Computed values

Compound & Space group & Case & Functional & Remark & Result & measured \\
\hline
ZrBaN2 & R-3m, rhombohedral & - & LDA & - & mean atomic volume 15.3 Å3/atom & - \\
InNbO4 & P2/c & +0.8% uniaxial strain along [100] & r²SCAN-L & - & computed bandgap energy 3.39 eV & - \\
CuSr2N2O8 & C2/m, monoclinic & - & AM05 & - & computed bandgap energy 0.00 eV & - \\
Cu5Ta & P4/mmm, tetragonal & - & ADP (force field) & - & isotropic shear modulus μ (Hill approximation) 85.89 GPa; Hill-averaged Young's modulus 223.6 GPa; elastic tensor component C11 222.6 GPa; elastic tensor component C12 105.8 GPa; elastic tensor component C13 198.9 GPa; elastic tensor component C33 498.0 GPa & - \\
Li8Ge & I4/mmm, tetragonal & - & mBEEF & - & E_form -0.17 eV/atom & - \\
NiMnTe2O8 & P-3m1, trigonal & - & HSE12s & doubtful: the run may have ended in a false, metastable or unconverged electronic or spin state & lowest q = 0 optical phonon frequency ν_opt (minus sign if imaginary) 125.1 cm^-1 & - \\
ScYSe & P4/nmm, tetragonal & - & r²SCAN & - & mean atomic volume 21.9 Å3/atom & - \\
CsGeO6I & P312, trigonal & - & MS2 & doubtful: it includes the strain energy of another functional's geometry & E_form -1.04 eV/atom & - \\
CoSnF6 & I4/m & no spin & vdW-DF-cx & doubtful: it includes the strain energy of another functional's geometry & total energy with respect to the ferromagnetically initialised solution 776.1 meV per Co atom & - \\
NiFe3Co4 & P-4m2, tetragonal & - & PBEsol & - & density of electronic states g(E) within roughly 0.2 eV on either side of the Fermi level 1.046 states/eV per atom; spin polarization near EF -56.07 %; largest local spin magnetic moment μ_spin 2.510 Bohr magnetons; orbital moment m_orb of the most strongly magnetic element 0.053 Bohr magnetons & - \\
InPt2Cr & P4/mmm, tetragonal & +2.4% biaxial strain in (001), no Poisson relaxation & SCAN & - & computed bandgap energy 0.00 eV & - \\
rock salt mercury selenide & Fm-3m, cubic & at 4.5 GPa & r²SCAN & - & lattice parameter a 5.639 Å; density 10.36 g cm⁻³; mean nearest-neighbour distance 2.820 Å; shortest Se–X distance (X in the first shell) 2.820 Å; largest Se–ligand distance in the first coordination shell 2.820 Å; ΔV/V0 -5.665 % & HgSe (zincblende, F-43m) at ambient pressure: density = 8.27 g/cm³ \\
K2CsF3 & P-3m1, trigonal & - & r²SCAN & - & bulk modulus B 32 GPa & - \\
NiAu4 & I4/mmm & - & rVV10 & doubtful: it includes the strain energy of another functional's geometry & E_form 0.06 eV/atom & - \\
NiCr4InSe8 & F-43m, cubic & - & vdW-DF2 & doubtful: the cell isn't fully relaxed & density of electronic states g(E) within roughly 0.4 eV on either side of the Fermi level 0.503 states/eV per atom; spin polarization near EF -16.23 %; largest local spin magnetic moment μ_spin 2.991 Bohr magnetons & - \\
SnCuSb & I4mm, tetragonal & - & r²SCAN+SOC & - & density of electronic states g(E) within roughly 0.2 eV on either side of the Fermi level 0.404 states/eV per atom; average Fermi velocity 8.840 10⁵ m/s & - \\
GaPu & P4/mmm, tetragonal & - & r²SCAN+SOC & not the ground state & density of electronic states g(E) within roughly 0.2 eV on either side of the Fermi level 1.395 states/eV per atom; largest local spin magnetic moment μ_spin 5.272 Bohr magnetons; magnitude of the largest atomic orbital magnetic moment 1.563 Bohr magnetons & - \\
PtCoMnMg & P-42m, tetragonal & - & PBEsol+DMFT & - & largest long-lived d-shell local moment in the paramagnetic state 3.591 Bohr magnetons; largest unscreened (instantaneous) d-shell local moment 3.735 Bohr magnetons & - \\
Mg2V3O8 & C2/m & - & HSE06 & doubtful: it includes the strain energy of another functional's geometry & E_form -2.68 eV/atom & - \\
Tl3Al9N2 & P-3m1, trigonal & - & r²SCAN+D3(BJ) & - & density of electronic states g(E) within roughly 0.4 eV on either side of the Fermi level 0.326 states/eV per atom & - \\
InCuSi2O6 & R3, rhombohedral & - & r²SCAN & - & lattice parameter a 4.802 Å; cell length c 14.68 Å; density 5.616 g cm⁻³; mean nearest-neighbour distance 1.829 Å & - \\
Ti3Si5C8 & P3m1, trigonal & -1% (11-20) biaxial strain & PBEsol & - & mean atomic volume 11.2 Å3/atom & - \\
Ba6CdAu & I4/mmm & - & WC & - & density of electronic states g(E) within roughly 0.2 eV on either side of the Fermi level 1.061 states/eV per atom & - \\
In4NPSb2 & R3m & +1.5% biaxial strain in the (0001) plane & LDA & - & density of electronic states g(E) within roughly 0.2 eV on either side of the Fermi level 0.138 states/eV per atom; energy relative to the unstrained structure 3.449 meV/atom; avg. in-plane stress (+ = tension) 1.398 GPa & - \\